formula & space group & case & method & result & experiment \\
\hline
rhombohedral Ru2IrNiAl4 & R-3m & - & DFT-PBEsol & density 9.030 g/cm³; mean distance to the nearest neighbour 2.522 Å; lattice constant a 4.181 Å; lattice constant c 20.45 Å; mean distance from the Ir site to its 8 nearest neighbours 2.568 Å & - \\
TaNb$_3$Bi$_4$ & Pmm2, No. 25 & - & DFT-PBE & density 11.56 g/cm³; mean distance to the nearest neighbour 2.888 Å; lattice constant a 3.850 Å; lattice constant b 3.857 Å; lattice constant c 12.53 Å; mean distance from the Bi site to its 6 nearest neighbours 2.894 Å & - \\
rock-salt LiCl & Fm-3m & +2% biaxial strain in the (110) plane & DFT-PBEsol & density 2.110 g/cm³; mean distance to the nearest neighbour 2.543 Å; shortest distance from Li to its first shell of neighbours 2.543 Å; longest distance from Li to its first shell of neighbours 2.581 Å; strain normal to the (110) plane -1.028 % & unstrained LiCl (Fm-3m): density 2.07 g/cm³ (theoretical density) \\
GeZr$_3$O$_8$ & C222, No. 21 & - & DFT-PBE & density 4.814 g/cm³; mean distance to the nearest neighbour 1.999 Å; lattice constant a 5.574 Å; lattice constant b 10.51 Å; lattice constant c 5.587 Å; mean distance from the Ge site to its 6 nearest neighbours 1.953 Å & - \\